First-principles data

1. Sr2MgAg2Zn (Ibam): r2SCAN minimum silver–zinc bond distance d_min 2.73 angstrom, minimum magnesium–silver bond distance d_min 2.80 angstrom, minimum strontium–silver bond distance d_min 3.28 angstrom
2. Sr2CoWO6 (P21/c): r²SCAN+U magnetic moment 0.00 μB/atom